First-principles data

Calculations on Al2GaP3O12 (C2) with LAK (remark: doubtful: it includes the strain energy of another functional's geometry) yield an energy relative to the composition-weighted average of GaPO4 and AlPO4 in their P3121 forms of 0.378 meV/atom.